DFT results

Formula & System & Functional & Remark & log10 of the reverse rate coefficient in s⁻¹ per surface site at 300 °C, for unit coverages of the reacting species \\
\hline
the reaction Ru(cyclo[CH2CHCHCHCHCH])(PhEt)* → Ru(PhEt)* + cyclo[CH2CHCHCHCHCH]* on Ru(10-11) & PhEt: ethylbenzene & harmonic transition-state theory on RPBE//rev-vdW-DF2 & the saddle is mainly another motion than the bond's breaking & 3.9 \\